Simulation summary

Crystal	Theory	Remark	Result
junction between La$_{0.5}$Bi$_{0.5}$ScO$_{3}$ and NaTa$_{0.5}$Sb$_{0.5}$O$_{3}$ on a (001) GdScO$_{3}$ substrate	a dielectric-dependent hybrid with spin–orbit coupling	this method failed a lab check: barrier for electrons	conduction band offset of NaTa$_{0.5}$Sb$_{0.5}$O$_{3}$ with respect to La$_{0.5}$Bi$_{0.5}$ScO$_{3}$ -0.177 eV
junction between GaAsSb (Sb content 50%) and InAlAs (In content 12.5%) on a (001) In$_{0.0625}$Ga$_{0.9375}$As substrate	HSE06 with spin–orbit coupling	-	conduction band offset of In$_{0.125}$Al$_{0.875}$As with respect to GaAs$_{0.5}$Sb$_{0.5}$ -0.0356 eV; valence band offset of GaAs$_{0.5}$Sb$_{0.5}$ with respect to In$_{0.125}$Al$_{0.875}$As 1.08 eV; calculated band gap E$_{g}$ of GaAs$_{0.5}$Sb$_{0.5}$ 0.861 eV; calculated band gap E$_{g}$ of In$_{0.125}$Al$_{0.875}$As 1.91 eV
junction between Al$_{0.0625}$Ga$_{0.9375}$As$_{0.5}$Sb$_{0.5}$ and InAlAs (In content 6.25%) on a (001) In$_{0.05}$Ga$_{0.95}$As substrate	HSE06 with spin–orbit coupling	-	conduction band offset of In$_{0.0625}$Al$_{0.9375}$As with respect to Al$_{0.0625}$Ga$_{0.9375}$As$_{0.5}$Sb$_{0.5}$ -0.111 eV; valence band offset of Al$_{0.0625}$Ga$_{0.9375}$As$_{0.5}$Sb$_{0.5}$ with respect to In$_{0.0625}$Al$_{0.9375}$As 1.14 eV; calculated band gap E$_{g}$ of Al$_{0.0625}$Ga$_{0.9375}$As$_{0.5}$Sb$_{0.5}$ 0.930 eV; calculated band gap E$_{g}$ of In$_{0.0625}$Al$_{0.9375}$As 1.96 eV
Sr0.5Pb0.5Hf0.5Ti0.5O3/KTaO3 on Sr0.5Pb0.5Hf0.5Ti0.5O3(001)	a dielectric-dependent hybrid with spin–orbit coupling	this method failed a lab check: barrier for electrons	conduction band offset of KTaO$_{3}$ with respect to Sr$_{0.5}$Pb$_{0.5}$Hf$_{0.5}$Ti$_{0.5}$O$_{3}$ -0.675 eV